Simulation summary

## Cu2MgGeTe4 [I-4]
B1WC results
remark: doubtful
theoretical energy band gap: 0.77 eV